β-Pb3(PO4)2 in R-3m was studied in r2SCAN+rVV10, where its second-order elastic constant C11 equals 104 GPa, its second-order elastic constant C12 equals 95.5 GPa, its second-order elastic constant C13 equals 49.7 GPa, its second-order elastic constant C33 equals 151 GPa, its second-order elastic constant C44 equals 27.2 GPa and its second-order elastic constant C14 equals 5.4 GPa.